Computed values

We ran r2SCAN meta-GGA on LaAlO3 (lanthanum aluminate) [Cmcm] and found that its shear modulus is 61 GPa and its Young's modulus is 160 GPa. We ran r2SCAN meta-GGA on Ca4Mg3H14 [P-62m] and found that its shear modulus is 35 GPa and its Young's modulus is 85 GPa. When SbBr2Cl9 [P-1] is calculated with r2SCAN+rVV10, the shear modulus is 5 GPa and the Young's modulus is 13 GPa. We ran r2SCAN meta-GGA on the nickel palladium phosphide NiPdP [P-62m] and found that its shear modulus is 28 GPa and its Young's modulus is 81 GPa. We ran r2SCAN meta-GGA on the lithium chromium arsenide LiCr5As6 [Pnnm] and found that its shear modulus is 56 GPa and its Young's modulus is 139 GPa. We ran r2SCAN+rVV10 on ZnInSbTe [P3m1] and found that its shear modulus is 19 GPa and its Young's modulus is 50 GPa. We ran r2SCAN meta-GGA on BeZnGe2Sb4 [I-42m] and found that its shear modulus is 35 GPa and its Young's modulus is 88 GPa. When CoNi2B [Pnma] is calculated with DFT (PBEsol), the shear modulus is 93 GPa and the Young's modulus is 250 GPa.